{"formula": "wurtzite GaN", "sg": "P6_3mc, No. 186", "case": "Ni-for-Ga substitution, charge 0, spin 3/2, about C3v symmetry, nucleus: Ga with 4 N at 1.94 to 1.95 Å, 3.18 Å from the atom with the most spin, mean of 6 alike", "xc": "HSE06", "⁶⁹Ga quadrupole coupling constant [MHz]": -1.69, "EFG asymmetry parameter η": 0.59, "Voronoi spin population of the atom [electrons]": 0.004, "PAW-sphere p spin population of the atom [electrons]": 0.001, "d-projected spin magnetization within the atom's PAW sphere [electrons]": 0.004}
{"formula": "solid Ti(C5Me5)2(NH2)", "case": "molecular crystal, sp. gr. P21/c, Z(primitive) = 4", "xc": "PBE0-D4//rev-vdW-DF2", "remark": "the same calculation in rev-vdW-DF2 missed its lab check on differences between like compounds", "E_sub (no ZPE or thermal corrections) [kJ/mol]": 96.9, "heat of sublimation at 298 K (approximated as static energy − 2RT) [kJ/mol]": 91.9, "D4 dispersion contribution to the static sublimation energy [kJ/mol]": 112.0}
{"formula": "one Pd atom on free-standing monolayer 1T-SnS2 with one S vacancy in the upper face", "xc": "r2SCAN+rVV10", "remark": "not checked against measurements; from below, a trap on the path costs more to leave", "energy barrier for penetration through the sheet from above, measured from the landing site [eV]": 1.38, "energy barrier for penetration through the sheet from below, measured from the landing site [eV]": 1.17}
{"formula": "amorphous Ga-Zn-O with Ga:Zn = 1:2", "case": "Zn atom (bonded to 4 O; 2.37 Å from the defect) at interstitial H (charge -1; as a hydroxyl; nearest metals Zn at 2.4 Å, Ga at 2.4 Å, Zn at 2.4 Å, Zn at 2.7 Å and Zn at 2.7 Å)", "xc": "LAK on r2SCAN geometries", "remark": "such values missed their lab check; a learned potential made the glass; metals trap two of the electrons, and in HSE06 such forms are almost never as stable as charge +1", "nuclear quadrupole coupling constant C_Q of ⁶⁷Zn [MHz]": 33.7}
{"formula": "(22-45) symmetric tilt grain boundary about the [1-100] axis in hcp Hf", "xc": "r²SCAN", "remark": "this method missed its lab check; may depend on the cell's size", "GBE [J/m2]": 0.903, "interface excess volume per area [Å]": 0.07}
{"formula": "amorphous Ga-Zn-O with Ga:Zn = 5:1", "case": "H atom (neighbours Ga at 1.56 Å (which has 3 O), Zn at 1.98 Å (4 O), Zn at 2.03 Å (4 O); nearest O at 2.36 and 2.45 Å) at an O vacancy holding one H (charge 0; as H on metal; the missing O was bonded to 2 Ga and 2 Zn; nearest metals Zn at 1.8 Å, Ga at 1.9 Å, Zn at 2.2 Å, Ga at 2.3 Å and Ga at 3.2 Å)", "xc": "LAK on r2SCAN geometries", "remark": "not checked against measurements; a learned potential made the glass; this form is never the stable one in HSE06", "¹H Fermi contact hyperfine coupling [MHz]": 9.9, "smallest-magnitude principal value of the ¹H hyperfine tensor [MHz]": 8.7, "principal hyperfine parameter A_ii of ¹H (second largest in magnitude) [MHz]": 9.3, "¹H hyperfine interaction along the principal axis of strongest coupling [MHz]": 11.9}
{"formula": "methylated amorphous SiO2 (a model of SiOCH), with 2.8 Si-CH3 and 1.4 OH per nm²", "case": "reaction O-H* + Hf(NMe2)4 → O-Hf(NMe2)3* + HNMe2 (Hf(NMe2)4 = tetrakis(dimethylamido)hafnium) at a full inhibitor layer of acetic acid (bound by AcOH + OH* → C2H3O2* + H2O; 0.7 per nm²), 1.45 nm² cell, gas at 10 Pa", "xc": "transition-state theory on HSE06-D3(BJ)//r2SCAN+rVV10", "remark": "not checked against measurements; from a constrained structure, not a true saddle; one patch of a glass that a learned potential made; the slab may have a lower form; the top may be a constrained point on the way into the layer; with estimated vibrations", "Arrhenius E_a of the reaction from the adsorbed state at 250 °C [eV]": 0.57, "log10 of the forward rate constant from the adsorbed state (s⁻¹) at 250 °C": 4.4, "log10 of the reverse rate constant in s⁻¹ at 250 °C": 0.0, "log10 of the reaction probability at 250 °C": -6.8}
{"formula": "AlHBr(ads) → AlH(ads) + Br(ads) on the W(110) surface", "xc": "RPBE//rev-vdW-DF2", "activation energy from the adsorbed reactant [eV]": 0.60}
{"formula": "SiH(GeH3)2-H + HO2⁻ reaction (Si-H oxidation in water, cluster model of SiGe)", "case": "3 additional explicit water molecules, 1 M etchant, stepwise oxidation", "xc": "PBE0-D3(BJ)/SMD//B3LYP-D4", "remark": "this method missed its lab check", "Gibbs free energy barrier at 25 °C (largest rise from the reactants or any preceding minimum) [kJ/mol]": 72.6, "per-bond log10 TST rate (rate in s⁻¹) for 1 M etchant at T = 25 °C": 0.1}
{"formula": "amorphous InGaZnO4 (cooled at 270 K/ps)", "case": "Ga atom (bonded to 4 O; 3.30 Å from the defect) at an O vacancy (charge +2; the missing O was bonded to 1 In, 1 Ga and 1 Zn; nearest metals In at 1.9 Å, Zn at 2.0 Å, Ga at 2.5 Å, Ga at 3.1 Å and Ga at 3.3 Å)", "xc": "r²SCAN", "remark": "not checked against measurements; a learned potential made the glass; without the cell's charged background, about 0.2 eV higher per unit of positive charge; with the core hole its sign may differ", "initial-state chemical shift of the Ga 1s binding energy from its mean in the defect-free film [eV]": 0.29, "defect-induced initial-state shift in the Ga 1s binding energy of the same atom [eV]": 0.43}
{"formula": "gas-phase dissociative ionization e⁻ + Ru(Me-amd)(CO) → Ru(Me-amd) + CO⁺ + 2 e⁻", "case": "Me-amd: N,N'-dimethylacetamidinato", "xc": "B2GP-PLYP-D3(BJ)//ωB97X-D3(BJ)", "remark": "not checked against measurements; a ground state's spin is unsure", "E_th (thermochemical, 0 K) [eV]": 16.86}
{"formula": "gas-phase dissociation HfMe(NMe2)2⁻ → HfMe(NMe2)⁻ + NMe2", "xc": "ωB97M-V//ωB97X-D3(BJ)", "remark": "not checked against measurements", "E_diss at 0 K [eV]": 3.85}